First-principles data

OH-terminated amorphous TiO2 (4.1 OH nm⁻²), tetrakis(dimethylamido)hafnium adsorbed on a full inhibitor layer of trimethoxy(propyl)silane (bound by Si(nPr)(OMe)3 + H* → SiC5H13O2* + CH4O; 2.0 per nm²), in-plane cell area 1.46 nm²
functional: transition-state theory on optB88-vdW//r²SCAN+rVV10
remark: not checked against measurements; one patch of a glass that a learned potential made; with estimated vibrations
Arrhenius activation energy of molecular desorption (250 °C): 1.11 eV
log10 of the rate constant of molecular desorption in s⁻¹ (150 °C): 5.8
log10 of the rate constant of molecular desorption in s⁻¹ (250 °C): 8.4
log10 of the rate constant of molecular desorption in s⁻¹ (350 °C): 10.1

amorphous Al2O3 with 7.2 OH per nm², reaction C2H5S* → C2H4 + S* + H* at a full inhibitor layer of ethanethiol (bound by EtSH + OH* → C2H5S* + H2O; 4.5 per nm²), 1.11 nm² cell
functional: transition-state theory on optB88-vdW//r²SCAN+rVV10
remark: r2SCAN+rVV10 missed its lab check on layers' densities and losses; one patch of a glass that a learned potential made; the slab has a lower form; with estimated vibrations
log10 of the net rate per site in s⁻¹, ignoring competing reactions (150 °C): -13.3
log10 of the net rate per site in s⁻¹, ignoring competing reactions (250 °C): -8.2
log10 of the net rate per site in s⁻¹, ignoring competing reactions (350 °C): -4.7
log10 of the net rate per site in s⁻¹, ignoring competing reactions (450 °C): -2.2

rhombohedral germanium monotelluride (space group R3m), polar rhombohedral structure, in tension along [10-10], other stresses relaxed
functional: DFT (r2SCAN)
distance between the Ge-Te neighbours that the load stretches most (at 0% tensile strain): 2.817 Å
distance between the Ge-Te neighbours that the load stretches most (at 1% tensile strain): 2.838 Å
distance between the Ge-Te neighbours that the load stretches most (at 1.75% tensile strain): 2.863 Å
distance between the Ge-Te neighbours that the load stretches most (at 2.1% tensile strain): 2.882 Å

HF-mediated Si–O bond breaking with H3O⁺ participation in the oxidized-SiGe model compound SiF3-OGe(OH)3 in water, 3 additional explicit water molecules, 1 M preassociated etchant, associative pathway
functional: ωB97M-V/C-PCM//B3LYP-D4
remark: this method missed its lab check; in ωB97M-V/SMD it lies below a neighboring minimum, so is no barrier from that side
Gibbs energy of the third transition state relative to the separated reactants (H transfer, 25 °C): 37.3 kJ/mol

monoclinic IGZO (space group P2/m), fluorine-magnesium pair (F_i–Mg_Zn), Ga and Zn ordered in rows, charge 0, spin 1/2, about C1 symmetry, nucleus: Mg with 1 F at 1.88 Å and 5 O at 1.96 to 2.18 Å, part of the defect, 2.18 Å from the atom with the most spin
functional: hybrid DFT (HSE06)
remark: a lower, rearranged state exists; the isotropic part lacks core polarization
isotropic ²⁵Mg hyperfine coupling a: 0.91 MHz
axial ²⁵Mg hyperfine coupling b (A∥ = a + 2b): -0.41 MHz

amorphous oxide of In and Ga in the atomic ratio 1:2, O atom (bonded to 3 Ga; 2.88 Å from the defect) at an O vacancy (charge +2; the missing O was bonded to 1 In and 2 Ga; nearest metals Ga at 2.1 Å, In at 2.1 Å, Ga at 2.2 Å, Ga at 2.6 Å and Ga at 3.4 Å)
functional: LAK on r²SCAN geometries
remark: such values missed their lab check; a learned potential made the glass; includes a lasting rearrangement of the glass
quadrupole coupling C_Q of ¹⁷O: 4.16 MHz

amorphous SiO2 with a surface OH concentration of 4.1 per nm², reaction O-H* + O-AlMe2* → (O)2AlMe* + CH4 (later ligand exchange; following O-H* + AlMe3 → O-AlMe2* + CH4; the grafted Al is bonded to one O and one OH of the surface), in-plane supercell area 1.45 nm²
functional: rev-vdW-DF2//r²SCAN+rVV10
remark: not checked against measurements; one patch of a glass that a learned potential made
reaction energy (to the separated products): -0.71 eV
reaction energy (to the adsorbed products, before desorption): -1.00 eV
desorption energy of the gaseous product: 0.29 eV

bare W(110) surface, reaction Ru(EtCp)2 → C14H17Ru* + H* (by C-H scission; Ru(EtCp)2 = bis(ethylcyclopentadienyl)ruthenium) at a full inhibitor layer of trimethoxy(propyl)silane (bound by Si(nPr)(OMe)3 → SiC5H13O2* + CH2O* + ½ H2; 2.0 per nm²), in-plane cell area 1.48 nm²
functional: r²SCAN+rVV10
remark: the inhibitors move aside, over an unknown barrier
reacting C-H distance at the transition state: 1.47 Å
reacting H-W distance at the transition state: 1.85 Å
reacting C-W distance at the transition state: 2.46 Å